Calculated properties

According to DFT (PBEsol), ordered FeSe$_{0.5}$Te$_{0.5}$ [P-6m2, hexagonal] has a bulk modulus K of 88 GPa.
According to DFT (PBEsol), a (001)-oriented FeSi-type ruthenium monosilicide surface [P2$_1$3, cubic] (film 11.7 angstroms in thickness) has a γ$_{surf}$ of 2.4 J/m^2.
According to DFT (PBEsol), a (10-10)-oriented Ge1 Pd1 Ti1 surface [P-62m, hexagonal] (film 3.8 angstroms in thickness) has a DOS within ~0.2 eV of E$_F$ of 1.309 states/eV per atom.
At the DFT-LDA level, a (001)-oriented Ag1 Cu1 Sn1 surface [I4/mmm, tetragonal] (film 19.2 angstroms in thickness) (remark: doubtful: it includes the strain energy of another functional's geometry) shows a γ$_{surf}$ of 0.7 J/m^2.
According to r2SCAN meta-GGA, Mo1 Ti1 [Cmmm, orthorhombic] has a lattice constant a of 3.179 angstrom, a b lattice parameter of 4.663 angstrom and a c of 4.266 angstrom.
According to rSCAN, a $\mathrm{O_{i}}^{0}$ center in delta′-dititanium nitride (30-atom cell, Ti-rich growth conditions) (remark: doubtful: it includes the strain energy of another functional's geometry) has a formation energy of -5.1 eV.
At the DFT (PBEsol) level, a $\mathrm{Li_{i}}^{0}$ center in ordered Ge$_{0.75}$Si$_{0.25}$ [R-3m, rhombohedral] (32-atom supercell) shows a max. displacement of host atoms of 0.112 angstrom.
At the HSE06 hybrid DFT level, a $\mathrm{Al_{Si}}$ center (site 6 of 6) in silicon carbide (SiC) [Cm, monoclinic] (1 in every 12 substituted) (remark: doubtful) shows a total spin magnetic moment of the cell of 0.249 Bohr magnetons and a highest spin moment of any atom of 0.039 Bohr magnetons.
At the DFT (PBE) level, a (11-20)-oriented Ge2 Se1 Sn1 Te2 surface [P3m1, trigonal] (film 4.2 angstroms in thickness) shows a CBM depth below vacuum of 3.9 eV.
At the DFT (PBE) level, Ga substituting for Sn in SnGe7 [R3m] (1 in 4) shows a DOS within ~0.4 eV of E$_F$ of 0.096 states/eV per atom.
At the PET-OMat-S (machine-learned potential) level, Br substituting for S (site 4 of 4) in 8H-ZnS [P63mc] (1 in 24) shows a ΔE$_{sub}$ of 0.9 eV.
According to PET-OMat-S+D3(BJ) (machine-learned potential), a sheet of I1 P1 Zr1 [P3m1, trigonal] (1 monolayer) has a cleavage energy of 0.4 J/m^2.